DFT results

Within RPBE at r2SCAN's lattice, the S–N complex (S_Si–N_i) in silicon (Si) (charge +1, Cs symmetry, local vibrational mode: the 2nd highest of 3) is found to have a harmonic wavenumber (64-site cell, one k-point) of 682 cm-1.

Within r2SCAN+rVV10, the band of the bend of OH bonded to Si (mixed with the motion of the slab's own bonds; Si-O stretch of OH bonded to Si; the 3rd highest in wavenumber of 4 such; one mode per cell) at the reacting site before the step O-H* + Hf(NEtMe)4 → O-Hf(NEtMe)3* + HNEtMe on amorphous SiO2 slab bearing 4.1 OH per square nanometer of surface (1.5 nm² cell) (remark: such values missed their lab check in r2SCAN+rVV10; one small patch, and a learned potential made the glass; less sure, as it couples to atoms that were held) is found to have a harmonic wavenumber of 870 cm-1.